Calculated properties

compound & symmetry & case & theory & result \\
\hline
monoclinic Cu$_2$Al$_9$ & P2$_1$/c, monoclinic & +6.75% shear deformation between [010] and [100] & r2SCAN & density of states within about 0.4 eV of the Fermi level 0.323 states/eV per atom; shear stress 2.494 GPa \\
tetragonal MnAuZn$_6$ & P4/mmm, tetragonal & ferromagnetic order & PBEsol & net moment 0.36 μB/atom \\
rhombohedral Cs$_5$AuAsP & R$\bar{3}$m, rhombohedral & R$\bar{3}$m-ordered, unlike-pair fraction 100% & PBEsol & mean electron mass 0.42 m_e \\
NpTeO$_5$ & - & two-dimensional (2D) nanosheet & r2SCAN & electron affinity 5.67 eV \\